Calculated properties

tetragonal Cu2MnRh (P4/mmm, no. 123) by r2SCAN -> formation energy -0.17 eV atom⁻¹
C32H40N2O4 (P1) by r2SCAN+rVV10 -> formation energy -0.19 eV atom⁻¹
monoclinic AgKScTe3 (P2_1/m, no. 11) by r2SCAN+rVV10 -> formation energy -0.97 eV atom⁻¹
K2CuCl3F (Amm2) by r2SCAN+rVV10 -> formation energy -1.87 eV atom⁻¹
tetragonal HfPd2Zn3 (P4mm, no. 99) by r2SCAN -> formation energy -0.43 eV atom⁻¹
orthorhombic CNpO5Rb (Pmn2_1, no. 31) by r2SCAN+U -> formation energy -2.52 eV atom⁻¹
hexagonal B4CrTi (P6/mmm, no. 191) by r2SCAN -> formation energy -0.72 eV atom⁻¹
triclinic C12H11CdCl2N5O3 (P-1, no. 2) by r2SCAN+rVV10 -> formation energy -0.20 eV atom⁻¹
monoclinic Cl4SY2 (C2/c, no. 15) by r2SCAN -> formation energy -2.57 eV atom⁻¹
tetragonal Co4PdPt5 (P4/mmm, no. 123) by r2SCAN -> formation energy -0.14 eV atom⁻¹
monoclinic BrCdClO2Pb2 (Cm, no. 8) by r2SCAN+rVV10 -> formation energy -1.35 eV atom⁻¹
KPuVCl6 (P-31c) by r2SCAN+U -> formation energy -2.12 eV atom⁻¹
Ti2Rh5As (Pbam) by r2SCAN -> formation energy -0.81 eV atom⁻¹
cubic Ca6Fe7O24V3 (I-43d, no. 220) by r2SCAN+U -> formation energy -2.49 eV atom⁻¹
orthorhombic InZr4 (Imma, no. 74) by r2SCAN -> formation energy -0.13 eV atom⁻¹
monoclinic AuBPt3 (C2/m, no. 12) by r2SCAN -> formation energy -0.21 eV atom⁻¹